First-principles data

Crystal, Symmetry, Method, B0 [GPa]
Cu1 Ga3, Immm, DFT (r2SCAN), 79
F1 O3 Se1 Tm1, P2_1/c, DFT (r2SCAN), 76